Simulation summary

When a Zn atom (bonded to 4 O; 3.27 Å from the defect) at an O vacancy (charge 0; the missing O was bonded to 3 In and 1 Zn; nearest metals In at 1.9 Å, Zn at 2.3 Å, In at 2.4 Å, In at 2.5 Å and Zn at 2.8 Å) in amorphous In-Ga-Zn oxide (In:Ga:Zn = 2:1:3) is calculated with r2SCAN (remark: such values missed their lab check; a learned potential made the glass; it may ionize in a larger cell; the sign means little, as η is near 1), the quadrupole coupling C_Q of ⁶⁷Zn is 24.6 MHz and the field-gradient asymmetry η is 0.92. We ran ωB97M(2) with measured sublimation enthalpies and rev-vdW-DF2's formation energy of the solid on the reaction Ti(C6H6)2(g) + 9 AlH(CH3)2(g) → Al3Ti(s) + 6 Al(CH3)3(g) + 2 C6H6(g) + 9/2 H2(g) (remark: the same calculation in ωB97M-V missed its lab check) and found that its reaction enthalpy at 298 K is -5.32 eV. When a tin–lithium defect pair (SnGa–LiGa) in wurtzite gallium nitride (space group P6_3mc, no. 186) (charge 0, spin 1/2, about C1 symmetry, nucleus: Sn with 4 N at 2.00 to 2.08 Å, part of the defect, 4.67 Å from the atom with the most spin) is calculated with DD-PBE0 on HSE06 geometries, the net spin on the atom (in its Voronoi cell) is 0.000 electrons. We ran HISS on Cl on O's site in amorphous In-Ga-Zn oxide (In:Ga:Zn = 1:1:2) (at an O site originally bonded to Zn at 1.93 Å, Zn at 2.01 Å, In at 2.08 Å, Zn at 2.11 Å, Fermi level at the conduction band minimum, against ½Cl2 and ½O2) (remark: a learned potential made the glass; not checked against measurements; one site in one model; includes a lasting rearrangement of the glass) and found that its formation energy (charge +1) is 1.55 eV.